We ran PBEsol on HSE06 geometries on interstitial H next to interstitial H in beta-Si3N4 (P63/m) (charge -1, spin 1/2, about Cs symmetry) (remark: this charge is never the stable one) and found that its total net spin on hydrogen atoms is 0.00 electrons, its total net spin on nitrogen atoms is 0.37 electrons and its total net spin on silicon atoms is 0.63 electrons.